Simulation summary

trigonal Mn₂GeI₆ (P3̄1m), Mn_I (q = 0) defect, 27-atom supercell, elemental reference states by LDA (remark: not the ground state) => defect formation enthalpy ΔHf 4.14 eV
Zr4SnSe5Te5 (P3m1), neutral Se vacancy (site 1 of 5), 45-atom cell, from the pure elements by r²SCAN+D3(BJ) => defect formation enthalpy ΔHf 3.69 eV
tetragonal ordered Mg₀.₈Zn₀.₂Cu (P4/mmm), Mg_Zn (q = 0) defect, 40-atom supercell, elemental reference states by PET-OMAD-S (machine-learned potential) => defect formation enthalpy ΔHf 0.13 eV
hexagonal SnZnNi₆ (P6̄m2), Zn_Ni (q = 0) defect (site 2 of 2), 24-atom supercell, elemental reference states by PBEsol => defect formation enthalpy ΔHf -0.27 eV
SrIrRhO6 (P312), neutral H interstitial, 27-atom cell, from the pure elements by r²SCAN => defect formation enthalpy ΔHf -1.25 eV
Rb2NaMnH6 (P-3m1), neutral Mn vacancy, 60-atom cell, from the pure elements by r²SCAN+rVV10 => defect formation enthalpy ΔHf 1.70 eV
rhombohedral Sn₃GeSi₁₀ (R3m), V_Si (q = 0) defect (site 7 of 10), 42-atom supercell, elemental reference states by PET-OMat-S (machine-learned potential) (remark: doubtful: a label or description may not fit the structure that was computed) => defect formation enthalpy ΔHf 0.91 eV
hexagonal tellurium trioxide (P6₃22), Hᵢ (q = 0) defect, oxygen-rich, 48 atoms/cell by HSE06 (remark: doubtful: it includes the strain energy of another functional's geometry) => defect formation enthalpy ΔHf -0.90 eV
orthorhombic ordered ZnS₀.₁₂₅Se₀.₁₂₅Te₀.₇₅ (Pmm2), V_Te (q = 0) defect (site 1 of 3), 32-atom supercell, elemental reference states by HSE06 (remark: doubtful: it includes the strain energy of another functional's geometry) => defect formation enthalpy ΔHf 3.28 eV
orthorhombic W₂NbTiN₄ (Amm2), Nᵢ (q = 0) defect, 24-atom supercell, elemental reference states by MS-PBEl (remark: doubtful: it includes the strain energy of another functional's geometry) => defect formation enthalpy ΔHf 4.66 eV
Ca2Pd3Ag (P63/mmc), neutral Pd vacancy, 36-atom cell, from the pure elements by r²SCAN => defect formation enthalpy ΔHf 1.88 eV
tetragonal WNbGe₂Si₂ (P4mm), V_Ge (q = 0) defect (next to 4 Ge, 1 Nb, 1 Si and 4 W), 24-atom supercell, elemental reference states by HSE06 (remark: doubtful: it includes the strain energy of another functional's geometry) => defect formation enthalpy ΔHf 2.66 eV
Ta2V2CN3 (P3m1), neutral C-on-N antisite (site 1 of 3), 32-atom cell, from the pure elements by PBEsol => defect formation enthalpy ΔHf 2.04 eV
tetragonal Ni₃La₄Sb₈ (P4̄m2), V_La (q = 0) defect (13-fold site), 30-atom supercell, elemental reference states by r²SCAN+rVV10 => defect formation enthalpy ΔHf 4.69 eV
trigonal Bi₂Sb₄S₂Te₇ (P3m1), V_S (q = 0) defect (3-fold site), 45-atom supercell, elemental reference states by r²SCAN+D3(BJ) => defect formation enthalpy ΔHf 1.47 eV
AlTi₃N₂ MAX phase, V_Ti (q = 0) defect (6-fold site), 48-atom supercell, elemental reference states by vdW-DF2 (remark: doubtful: it includes the strain energy of another functional's geometry) => defect formation enthalpy ΔHf 2.65 eV
triclinic Zr₅N₂ (P1̄), Oᵢ (q = 0) defect, nitrogen-rich, 28 atoms/cell by LDA (remark: doubtful: it includes the strain energy of another functional's geometry) => defect formation enthalpy ΔHf -5.93 eV
orthorhombic Cu₉Ni₃Pt₄ (Amm2), V_Pt (q = 0) defect (next to 10 Cu and 2 Ni), 32-atom supercell, elemental reference states by r²SCAN+rVV10 (remark: doubtful: it includes the strain energy of another functional's geometry) => defect formation enthalpy ΔHf 2.26 eV
monoclinic Al₂Ga₅As₆Sb (Cm), Ga_Al (q = 0) defect (next to 4 As), 42-atom supercell, elemental reference states by mBEEF (remark: doubtful: it includes the strain energy of another functional's geometry) => defect formation enthalpy ΔHf 0.50 eV
orthorhombic Zn₃AuSr₂ (Fmmm), Srᵢ (q = 0) defect, 36-atom supercell, elemental reference states by PET-OMat-S (machine-learned potential) => defect formation enthalpy ΔHf 2.24 eV
AuInTe2 (Pbcn), neutral Li interstitial, 32-atom cell, from the pure elements by r²SCAN+D3(BJ) (remark: doubtful) => defect formation enthalpy ΔHf -0.63 eV
monoclinic TaHfCa₂N₄ (P2/m), Nᵢ (q = 0) defect, 32-atom supercell, elemental reference states by BEEF-vdW (remark: doubtful: it includes the strain energy of another functional's geometry) => defect formation enthalpy ΔHf 3.04 eV
tetragonal ordered Sn₀.₂₅Ge₀.₅Si₀.₂₅Se₂ (P4̄), V_Si (q = 0) defect, 48-atom supercell, elemental reference states by r²SCAN => defect formation enthalpy ΔHf 3.93 eV
trigonal Al₄GaScN₆ (P3m1), V_Al (q = 0) defect (site 3 of 4), 36-atom supercell, elemental reference states by PBEsol => defect formation enthalpy ΔHf 9.56 eV
tetragonal CuAuMg₄ (I422), Au_Mg (q = 0) defect, 48-atom supercell, elemental reference states by HSE06 (remark: doubtful: it includes the strain energy of another functional's geometry) => defect formation enthalpy ΔHf -0.24 eV
tetragonal GaTi₂ (I4/mmm), Ti_Ga (q = 0) defect, gallium-rich, 27 atoms/cell by r²SCAN => defect formation enthalpy ΔHf 1.84 eV
tetragonal Pt₂Ta₅Ti (P4̄m2), Hᵢ (q = 0) defect, 32-atom supercell, elemental reference states by PBEsol => defect formation enthalpy ΔHf 0.18 eV
orthorhombic Ni₄Zr₃Sb₂As₂ (Fmm2), As_Ni (q = 0) defect, 33-atom supercell, elemental reference states by PET-OMat-S (machine-learned potential) => defect formation enthalpy ΔHf 1.37 eV
monoclinic ZnPt₈La₃ (Cm), V_La (q = 0) defect (next to 1 La, 12 Pt and 3 Zn), 36-atom supercell, elemental reference states by PBEsol => defect formation enthalpy ΔHf 2.74 eV
orthorhombic ordered HgS₀.₁₂₅Te₀.₈₇₅ (Fmm2), Oᵢ (q = 0) defect, 32-atom supercell, elemental reference states by r²SCAN => defect formation enthalpy ΔHf -0.33 eV
tetragonal BiZrSc (I4/mmm), V_Bi (q = 0) defect, 30-atom supercell, elemental reference states by LDA => defect formation enthalpy ΔHf 4.00 eV
rhombohedral Al₃AuSc₂ (R3̄m), Al_Sc (q = 0) defect, 24-atom supercell, elemental reference states by PET-OMat-S (machine-learned potential) => defect formation enthalpy ΔHf 1.54 eV